First-principles data

With transition-state theory on optB88-vdW//r2SCAN+rVV10, we obtain for the reaction MoO2Cl2 → MoO2Cl* + Cl* at a full inhibitor layer of acetylacetone (enol) (bound by Hacac → C5H7O2* + ½ H2; 2.5 per nm²), less one molecule per cell, on clean Ru(0001) (1.57 nm² supercell, gas pressure 10 Pa) (remark: not checked against measurements; an upper limit; with estimated vibrations) a decadic logarithm of the reaction probability per incident molecule at 400 °C of 0.0.
Calculations on the aqueous cleavage of the Si-O bond of Si(OSiH3)(CH3)2-OSiH3 (a cluster model of a low-k organosilicate) by water (3 further explicit waters, in pure water, associative path) with LC-ωPBE-D3(BJ)/SMD//B3LYP-D4 (remark: this method missed its lab check) yield a free energy of the pre-reaction complex with respect to the isolated reactants at 25 °C of 23.9 kJ mol⁻¹, a Gibbs free energy of the first transition state (Si-O bond formation) relative to the separated reactants at 25 °C of 127.5 kJ mol⁻¹, a relative Gibbs energy of intermediate 1 (adduct, 25 °C, separated reactants = 0) of 116.4 kJ mol⁻¹, a ΔG of the second intermediate vs. separated reactants (adduct, 25 °C) of 131.1 kJ mol⁻¹ and a ΔG of the product complex vs. separated reactants (25 °C) of 33.7 kJ mol⁻¹.
Calculations on the exchange of a solute Pd atom with a neighboring Al vacancy in aluminium (space group Fm-3m) (jump distance 2.83 Å, fractional displacement (0, 0.5, 0.5)) with PBEsol + a wind-force scattering model (remark: the same calculation in r2SCAN missed its lab check) yield a wind effective valence times resistivity, K, with the current parallel to the atomic jump (negative sign for a wind force along the electron flow) of -245 μΩ·cm.
Calculations on the As knock-on in gallium monoarsenide (space group F-43m) (struck atom bonded to 4 Ga, 14.3 eV transferred, single event, 144 atoms per cell, 0 K, initial momentum along [1 0.08 0.09], 55° off the direction to a bonded atom, Ga lying 4.5 Å downrange at a lateral offset of 1.5 Å) with r2SCAN molecular dynamics yield a primary knock-on atom (PKA) kinetic energy E_k at a simulation time of 676.28 fs of 0.15 eV.
With LC-ωPBE-D3(BJ)/SMD//B3LYP-D4, we obtain for the aqueous cleavage of the Si-O bond of SiF3-OPO(OH)2 (a cluster model of phosphosilicate glass) by water (helped by H3PO4) (3 additional explicit H₂O, etchant at 1 mol L⁻¹, associative reaction path) (remark: this method missed its lab check) a largest free energy barrier at 25 °C measured from the reactants or any preceding minimum of 29.0 kJ mol⁻¹ and a common logarithm of the transition-state theory (TST) rate per bond per second in 1 molar etchant at 25 °C of 7.7.
Calculations on randomly placed interstitial H atoms in IrAl (space group Pm-3m) (2.8 per 100 lattice sites, atoms at rest, averaged over directions) with LDA + Kubo-Greenwood on PBEsol geometries (remark: not checked against measurements; over 15% unsure, as the sampled cells differ; the extrapolation to zero broadening is over 20% unsure; spin-orbit coupling, which is left out, would probably raise it) yield a ρ_0 of 20.1 μΩ·cm and a specific residual resistivity of the defects ρ_0/c of 7.1 μΩ cm per % of sites.
With ωB97M-V//r2SCAN+rVV10, we obtain for SiH2I2 on alpha-cristobalite SiO2(101) bearing 4.9 surface Si-CH3 groups per nm² (undissociated, 0.61 molecules/nm²) (remark: not checked against measurements) a ΔE_ads (negative means binding) of -0.46 eV.
Calculations on the aqueous species AuCl2(H2O)2⁺ (square-planar configuration, multiplicity 1) with B3LYP-D4/C-PCM with 12 explicit outer waters yield an average gold–chlorine bond length of 2.289 Å, a ⟨r(Au–OH2)⟩ of 2.048 Å, a number of hydrogen bonds donated to outer-sphere water molecules of 4 and a number of hydrogen bonds donated to the solute by outer-shell water molecules of 1.
Calculations on the reaction chd* → cyclo[CH2CHCHCHCHCH]* + H* on Si-terminated tetragonal MoSi2(112) (chd: 1,3-cyclohexadiene) with r2SCAN+rVV10//rev-vdW-DF2 (remark: the same calculation in rev-vdW-DF2 missed its lab check) yield an energy barrier for the surface reaction from the adsorbed initial state of 1.53 eV and an E_TS relative to the gas-phase reactant of -0.61 eV.
With optB88-vdW//rev-vdW-DF2, we obtain for the reaction Ni(CH3NC(CH3)NCH2)(Me-amd)* → Ni(Me-amd)* + CH3NC(CH3)NCH2* on Ni-terminated δ-Ni2Si(100) (axes b < a < c) (Me-amd: N,N'-dimethylacetamidinate) (remark: the same calculation in rev-vdW-DF2 missed its lab check) an energy barrier for the surface reaction from the adsorbed initial state of 0.28 eV.
Calculations on an interstitial aluminum atom (Al(i)) in B1 magnesium monoxide (+3 charge state, excluding phonon scattering by free carriers) with HSE06 (partly with r2SCAN force constants) + T-matrix and Boltzmann transport (remark: the same calculation in r2SCAN missed its lab check on dopants that give free carriers; the defect's scattering is probably a little low) yield a defect concentration for a 10% reduction in lattice thermal conductivity at 300 K of 1.2e+19 cm⁻³ and a defect concentration for a 50% reduction in lattice thermal conductivity at 300 K of 1.5e+20 cm⁻³.
Calculations on the etch step (*Ge)2(*SiH)GeH + Br(g) → (*Ge)2(*SiH)Ge• + HBr(g) (Br• taking H) on Si0.5Ge0.5(100)-(2×1), with one H on each dimer atom (1.22 nm² cell) with r2SCAN+rVV10 (remark: this method missed its lab check on barriers; no saddle was found; one random arrangement of the alloy; semilocal DFT tends to lower or remove radicals' barriers) yield an activation energy relative to the start of the reaction path of 0.00 eV and an effective barrier (largest energy rise from an earlier to a later state along the pathway, including desorption) of 0.28 eV.
With ωB97X-D3(BJ), we obtain for the reactant-side complex (gas-phase insertion, MoOF4 + SiF2 → MoO(SiF3)F3) (2S+1 = 1) a Mo–F distance (bond broken in the reaction) of 1.94 Å, a Mayer bond index of the Mo-F bond that the reaction cleaves of 0.60, a r_Mo–Si (bond formed during the reaction) of 3.28 Å, a Mayer bond order of the Mo–Si bond formed in the reaction of 0.05, a r_Si–F (bond formed during the reaction) of 2.17 Å and a Mayer bond order of the Si–F bond formed in the reaction of 0.26.
With DFT (r2SCAN), we obtain for Si (Fd-3m) with B on 1.85% of the Si sites (9.2×10²⁰ cm⁻³) (periodic array of neutral dopants, at the undoped r2SCAN lattice, no spin-orbit coupling) (remark: not checked against measurements) a Fermi level depth below the valence band maximum (undoped host, rigid-band approximation, same hole concentration) of 0.286 eV and an electronic density of states at E_F from the undoped band structure, held rigid with the same number of valence band holes of 5.1e+21 per eV per cm³.
Calculations on a free-standing (110) film of 6 cation layers cut from tetragonal (P42/nmc) HfO2 (indexed on a 3.6 × 3.6 × 5.2 Å cell, with 1 H2O taken up on each face per 26 Å² cell) with HSE06 on r2SCAN+rVV10 geometries (remark: the same calculation in r2SCAN+rVV10 missed its lab check; it may have no barrier to the lower form; only metastable) yield an E_surf (mean of both faces, relative to the crystal and free H2O at 0 K) of 0.76 J/m2.
With RPBE//rev-vdW-DF2, we obtain for Hf(NH2)Br(a) → Hf(NH2)(a) + Br(a) on HfN(100)-Hf/N (remark: this method puts whole depositions too far uphill; the program warned about an electronic state) a ΔE_r (each adsorbed species calculated separately) of 0.82 eV.
Calculations on an O atom (bonded to 3 Zn at 1.85 to 1.91 Å) in underdense amorphous InGaZnO4 of density 4.75 g/cm³ (no defects, quench #7) with HSE06 on r2SCAN geometries (remark: such values missed their lab check; a learned potential made the glass) yield a ¹⁷O quadrupole coupling C_Q (eQV_zz/h) of 4.27 MHz.
With DFT (r2SCAN), we obtain for Si on Ga's site with added H near the interface of amorphous Al2O3 on amorphous InGa3Zn2O8 (2.0 Å into the amorphous InGa3Zn2O8 from interface 1) (remark: one site in one model; the passivant doesn't stay bonded at the defect; its depth differs with its charge; not checked against measurements) an E_reaction (passivation, H2 reservoir) at E_F = E_midgap of amorphous InGa3Zn2O8, negative for exothermic of -1.30 eV.
Calculations on an inhibitor layer of bis(dimethylamino)dimethylsilane (bound by SiMe2(NMe2)2 + 2 H* → SiC4H13N* + C2H7N) on amorphous WO3 with 4.1 OH per nm² (a model of tungsten's native oxide) (1.46 nm² cell) with HSE06-D3(BJ)//r2SCAN+rVV10 (remark: r2SCAN+rVV10 missed its lab check on layers' densities and losses; one patch of a glass that a learned potential made; the first product reacted further) yield a reaction energy per added molecule from 0 to 0.7 per nm² of -1.88 eV, a reaction energy per added molecule from 0.7 to 1.4 per nm² of -1.38 eV and a reaction energy per added molecule from 1.4 to 2 per nm² of -0.78 eV.
Calculations on nickel monoaluminide (space group Pm-3m) (under (123)[-1-11] shear, all other stress components relaxed) with RPBE yield a true stress in shear at 1.4% strain of 0.59 GPa, a true stress in shear at 3.5% strain of 1.35 GPa, a true stress in shear at 7% strain of 2.42 GPa, a true stress in shear at 10.5% strain of 3.31 GPa, a true stress in shear at 14% strain of 4.08 GPa and a true stress in shear at 17.5% strain of 4.72 GPa.
Calculations on Zr4Al3 (space group P6/mmm) (at the r2SCAN equilibrium geometry) with LAK + Boltzmann transport with a constant mean free path (remark: the same calculation in r2SCAN missed its lab check; may not be converged) yield an apparent carrier density 1/(e·abs(⟨R_H⟩)) at 295 K of 2.88 ×10²² cm⁻³ and a Hall mobility per nm of mean free path at 295 K of 1.17 cm²/Vs.
Calculations on gaseous Ru(C2H4)(CO)4 with ωB97M-V//PBE0-D3(BJ) yield an electronic ground-state spin multiplicity of 1.
Calculations on the aqueous conversion of [Zn(C4H4O5)(H2O)5] (octahedral, singlet, ligand bound by 1 carboxyl O, protonated at alcohol O) to [Zn(C4H4O5)(H2O)4] (octahedral, singlet, ligand bound by 2 carboxyl O, protonated at alcohol O) (balanced by liquid water; ligand, in any protonation state: L-malate) with r2SCAN-D4/SMD//B3LYP-D4 with no outer waters (remark: not checked against measurements) yield a ΔG° at 25 °C of 14.1 kJ mol⁻¹.
With hybrid DFT (HSE06), we obtain for a vacancy of Si in HfSiO4 (space group I41/amd) (in its lowest form at each charge) (remark: the supercell may bias an open shell's anisotropy; not checked against measurements) a lowest principal value of the elastic dipole tensor for q = -1, E_F = E_VBM (positive = expansive) of -2.5 eV, a median eigenvalue of P_ij for q = -1 and E_F = E_v (positive = lattice expansion) of 7.5 eV and a largest elastic dipole eigenvalue at charge -1, Fermi energy at the valence-band maximum (positive if the lattice expands) of 13.4 eV.